Crystal  Space group  System  Functional  Workfunction [eV]
Hf3 Ni1 Pt2(100)  Cmcm, orthorhombic  non-spin-polarized  r2SCAN  4.03
Al3 Ho1(0001)  R-3m, rhombohedral  -  r2SCAN  4.09